DFT results

Co2Ta (space group Fd-3m, no. 227)
functional: r2SCAN
magnetic moment: 1.01 μB per atom

spinel Ni2O4Zn
functional: HSE06
magnetic moment: 0.29 μB per atom

La2MnO6Ru (space group Fm-3m, no. 225)
functional: WC
magnetic moment: 0.39 μB per atom

Fe6Ge3LiSi (space group R3m, no. 160), uniaxial strain ε = -2.4% along [0001]
functional: PBEsol
magnetic moment: 0.92 μB per atom